Simulation summary

Task: estimate the DFT-LDA result for monoclinic In$_2$Ga$_2$N$_2$AsP (space group Pm).
Answer: calculated energy of the lowest unoccupied state relative to the highest occupied state 0.000 eV

Task: estimate the HSEsol result for a neutral Mo vacancy (next to 6 S) in Mo2S3Se (space group P3m1) (24-atom cell) (remark: doubtful: the moment doesn't fit the electron count, so bands are partly filled on this k-mesh).
Answer: calculated energy of the lowest unoccupied state relative to the highest occupied state 0.000 eV, total magnetization of the cell 1.5 Bohr magnetons and largest atomic spin magnetic moment 0.222 Bohr magnetons

Q: What does DFT (PBEsol) give for monoclinic Sn$_4$Ge$_2$Se$_3$Te$_3$ (space group Pm)?
A: The calculated energy of the lowest unoccupied state relative to the highest occupied state is 0.000 eV.

Q: What does PBE0 give for the Zn$_\text{Ru}$ defect (site 2 of 2) in monoclinic PtPdRu$_2$Si$_4$ (space group Pm) (12.5% Zn doping) (remark: doubtful: the step to a band edge, which was taken from another method's bands, may not hold here)?
A: The calculated energy of the lowest unoccupied state relative to the highest occupied state is 0.000 eV.

Task: estimate the rev-vdW-DF2 result for zinc-blende HgTe.
Answer: calculated energy of the lowest unoccupied state relative to the highest occupied state 0.000 eV

Q: What does r2SCAN+D3(BJ) give for a neutral Sb vacancy (site 1 of 5) in In3Al3AsSb5 (space group Pmm2) (24-atom cell)?
A: The calculated energy of the lowest unoccupied state relative to the highest occupied state is 0.000 eV.

Q: What does DFT (PBE) give for rhombohedral ordered Sc$_{0.8}$Al$_{0.2}$N (space group R$\bar{3}$m)?
A: The calculated energy of the lowest unoccupied state relative to the highest occupied state is 0.120 eV.

Q: What does DFT (PBEsol) give for a neutral S vacancy in Sn3SSe2 (space group P-3m1) (24-atom cell)?
A: The calculated energy of the lowest unoccupied state relative to the highest occupied state is 0.000 eV.

Task: estimate the HSE06@PBE result for the C$_\text{N}$ defect (next to 3 Si) in rhombohedral ordered Ge$_{1.5}$Si$_{1.5}$N$_4$ (space group R3) (1 out of 16).
Answer: calculated energy of the lowest unoccupied state relative to the highest occupied state 2.205 eV, total magnetization of the cell 1 Bohr magnetons and largest atomic spin magnetic moment 0.218 Bohr magnetons

Task: estimate the DFT-LDA result for monoclinic HfSn$_2$Se$_6$ (space group C2/m).
Answer: calculated energy of the lowest unoccupied state relative to the highest occupied state 0.000 eV

Task: estimate the DFT (PBEsol) result for the P$_\text{Ge}$ defect (site 1 of 2) in tetragonal Ge (space group P4$_3$2$_1$2) (1 out of 24).
Answer: calculated energy of the lowest unoccupied state relative to the highest occupied state 0.000 eV

Task: estimate the DFT (PBEsol) result for Hg substituting for Cu in Cu2ZnSnSe4 (space group I-42m) (1 in 8).
Answer: calculated energy of the lowest unoccupied state relative to the highest occupied state 0.000 eV